Computed values

Compound; Symmetry; System; Functional; Result
IrRhVMg; P4mm; (101)-oriented surface, top layer Mg, then Ir and, on the other side, top layer Rh, then V; r²SCAN; "averaged surface energy E_surf 2.26 J/m^2; directionally averaged mean tensile surface stress f 1.8 N/m"
ordered Hg0.5Cd0.5S; Pmn21; (010)-oriented surface, top layer half a layer of HgS, then CdS, from the bulk band edges; HSE06; conduction band minimum below the vacuum level 5.59 eV
ternary skutterudite Rh2Ge3Se3; -; (11-20)-oriented surface, top layer Ge, then Ge2Se2, from the bulk band edges; r²SCAN; conduction band minimum below the vacuum level 3.97 eV
Sc6Se5S; C2/m; (131)-oriented surface, top layer Sc, then Sc4Se5S; r²SCAN; work function Φ 2.93 eV